Within r2SCAN meta-GGA, the (041) Rh5Pb3 surface (space group No. 55) (remark: on (041), next to Rh) is found to have a r2SCAN activation energy for H2O dissociation from the gas phase of 0.26 eV, a r2SCAN activation energy for dissociation of adsorbed H2O of 0.79 eV, a DFT-r2SCAN transition-state energy for bond cleavage in H2O of 0.259 eV and a DFT-r2SCAN energy of side-by-side H2O dissociation products of -0.23 eV. the (111) Ta3Zn3C surface (space group No. 227) was studied in r2SCAN meta-GGA (remark: on the Zn side of (111), with the saddle 0.59 eV below the gas), where its r2SCAN activation energy for H2O dissociation from the gas phase equals 0.00 eV. Within r2SCAN meta-GGA, the (001) Ta3In surface (space group No. 123) (remark: on the Ta side of (001), with the saddle 0.51 eV below the gas) is found to have a r2SCAN activation energy for H2O dissociation from the gas phase of 0.00 eV. the (001) Nd4Bi3Te surface (space group No. 139) was studied in r2SCAN meta-GGA (remark: on the NdBi side of (001), O next to Nd, H to Bi and Nd), where its r2SCAN activation energy for H2O dissociation from the gas phase equals 0.32 eV, its r2SCAN activation energy for dissociation of adsorbed H2O equals 1.13 eV, its DFT-r2SCAN transition-state energy for bond cleavage in H2O equals 0.316 eV and its DFT-r2SCAN energy of side-by-side H2O dissociation products equals -0.15 eV. Within r2SCAN meta-GGA, the (101) ScCoGe surface (space group No. 62) (remark: on (101), with the saddle 0.73 eV below the gas) is found to have a r2SCAN activation energy for H2O dissociation from the gas phase of 0.00 eV. the (31-2) Ti3Ta2C4 surface (space group No. 12) was studied in r2SCAN meta-GGA (remark: on (31−2), with the saddle 0.41 eV below the gas), where its r2SCAN activation energy for H2O dissociation from the gas phase equals 0.00 eV. the (011) Pt2PdSi surface (space group No. 62) was studied in r2SCAN meta-GGA (remark: on (011), with the saddle 0.02 eV below the gas), where its r2SCAN activation energy for H2O dissociation from the gas phase equals 0.00 eV. The (111) surface of HoAl3 (space group Pm-3m) was studied in r2SCAN meta-GGA (remark: on (111), with the saddle 0.07 eV below the gas), where its r2SCAN activation energy for H2O dissociation from the gas phase equals 0.00 eV. the (01-11) Ti2W surface (space group No. 164) was studied in r2SCAN meta-GGA (remark: on (01−11), with the saddle 0.76 eV below the gas), where its r2SCAN activation energy for H2O dissociation from the gas phase equals 0.00 eV. the (110) Co3Be5 surface (space group No. 229) was studied in r2SCAN meta-GGA (remark: on the CoBe3 side of (110), with the saddle 0.05 eV below the gas), where its r2SCAN activation energy for H2O dissociation from the gas phase equals 0.00 eV. the (0001) Hf2Sn2C surface (space group No. 164) was studied in r2SCAN meta-GGA (remark: on (0001), next to Sn), where its r2SCAN activation energy for H2O dissociation from the gas phase equals 0.69 eV, its r2SCAN activation energy for dissociation of adsorbed H2O equals 0.79 eV, its DFT-r2SCAN transition-state energy for bond cleavage in H2O equals 0.685 eV and its DFT-r2SCAN energy of side-by-side H2O dissociation products equals 0.07 eV.